1. Ca2Ag3Ga2 (C2/m): DFT-r2SCAN B0 58 GPa
2. La2 S1 Se1 (R-3m, No. 166): r2SCAN+rVV10 B0 80 GPa
3. HfZr3Fe4 (P4/mmm): DFT-r2SCAN B0 131 GPa
4. As5 Co5 Nb4 (I-4, No. 82): DFT-r2SCAN B0 170 GPa
5. ScTaFeRu (P4mm): DFT-r2SCAN B0 175 GPa
6. O14 P4 Pb1 V2 (P-1, No. 2): r2SCAN+U B0 79 GPa
7. Ag1 Cr1 S4 Ti1 (Cm, No. 8): DFT-r2SCAN B0 60 GPa
8. Rb2YNpO6 (Fm-3m): DFT-r2SCAN B0 113 GPa